[NEVPT2] Sc₂Ra₂O₅ (space group Ima2): ⁴A2→⁴T2 transition energy of Cr³⁺ = 1.63 eV, ⁴A2→⁴T1(F) transition energy of Cr³⁺ = 2.59 eV
[r²SCAN] RuGdC (space group P6̄m2): formation energy = -0.07 eV per atom
[our DFT code (r2SCAN)] K-doped SnSe (10^16.3 cm⁻³) grown at 550 °C with an anion share of 1: log₁₀ of the hole density in cm⁻³ = 20.12, log10 of the compensating charge concentration in cm⁻³ = 14.14, supersaturation expressed as a chemical potential difference = -0.418 eV
[GGA-PBEsol] Ce₄H₇N₇ (space group Pm): volume = 10.7 A^3/atom
[r2SCAN+rVV10] IrThCa (space group P2₁/m): formation energy = -0.63 eV per atom
[GGA-PBE] Ir₅Ac₂B₄ (space group Fmmm): theoretical density = 14.51 g/cm³, energy above the lowest-energy combination of other phases = -16 meV/atom, cohesive energy (E_coh) = 6.91 eV per atom, electronic density of states at the Fermi level N(EF) = 0.24 per eV per atom
[r²SCAN] LaBN₂ (space group R3̄c), neutral N vacancy: change in total supercell magnetisation on introducing a vacancy = 0.00 Bohr magnetons
[our DFT code (PBEsol)] AlN: AlN with 2 B and 1 Si added, and 2 Al removed, in charge state +2, structure 5457f5: energy change from the start = -0.49 eV
[r2SCAN+rVV10] CdBr2 (space group I-42d): total magnetic moment per atom = 0.00 Bohr magnetons per atom
[r²SCAN] PtEr (space group Cmcm): theoretical density = 14.17 g/cm³, energy above the lowest-energy combination of other phases = 10 meV/atom, electronic density of states at the Fermi level N(EF) = 0.61 per eV per atom
[VASP (PBEsol with hybrid band edges)] Si–35% Ge alloy with aluminum doping of 10^20.2 cm⁻³, grown at 600 °C under a hydrogen partial pressure of 10^−1 bar and post-annealed at 300 °C (remark: in holes, at the solubility limit): log10 of the maximum achievable doping in cm⁻³ = 18.70
[r²SCAN] Ti3Mo2Ga2C4 (space group R-3m): theoretical density = 6.57 g/cm³, energy above the lowest-energy combination of other phases = -14 meV/atom, cohesive energy (E_coh) = 6.24 eV per atom, electronic density of states at the Fermi level N(EF) = 0.31 per eV per atom
[GGA-PBE] BeIr (space group Pm3̄m): volume = 11.0 A^3/atom
[r²SCAN] cubic perovskite SrSiO₃: total magnetic moment per atom = 0.00 Bohr magnetons per atom
[r2SCAN+rVV10] PtLi₂Cl₆ (space group P3̄1m): formation energy = -1.36 eV per atom
[GGA-PBE] Ga₄Pt₃LiCs₂ (space group I4/mmm): volume = 29.9 A^3/atom